We ran r²SCAN on the (11-22) surface of AcGaGe (P-6m2) and found that its surface energy is 0.77 J/m².
We ran r²SCAN on a (201)-oriented CuZnS₂ surface (No. 115) and found that its surface energy is 0.56 J/m².
We ran r2SCAN+rVV10 on a (101)-oriented MoS₃ surface (No. 11) (remark: perhaps lowered by a distortion) and found that its surface energy is 0.26 J/m².
When a (010)-oriented BaRhPb surface (No. 62) is calculated with GGA-PBE, the surface energy is 0.56 J/m².
We ran r²SCAN on a (130)-oriented Mg₅Cu₃Sb₅ surface (No. 44) and found that its surface energy is 0.77 J/m².
When a (111)-oriented Y₂NiRu surface (No. 225) (terminated at a different atomic plane) is calculated with r²SCAN, the surface energy is 1.54 J/m².
We ran GGA-PBE on the (111) surface of VCo3 (Pm-3m) (no spin) and found that its surface energy is 2.77 J/m².
When the (001) surface of Th3AsO5 (C2/m) is calculated with r2SCAN+rVV10, the surface energy is 1.52 J/m².